First-principles data

Within rev-vdW-DF2, HgTi2H2 [No. 139] is found to have a magnetic moment per atom of 0.00 Bohr magnetons per atom.